First-principles data

Task: estimate the HSE06@PBE result for cadmium on the zinc site (Cd_Zn) in rhombohedral ZnMgGe2O6 (R3) (1 in 4).
Answer: calculated widest band gap in the vicinity of the Fermi level 4.214 eV and calculated gap between the highest occupied and lowest unoccupied levels 4.214 eV

Q: What does DFT (PBE) give for a neutral Mg-on-Pt antisite in Li2Mg4PtNi (R-3m) (32-atom cell)?
A: The average outward displacement of the defect's nearest neighbors is 0.144 angstrom and the maximum host-atom displacement is 0.145 angstrom.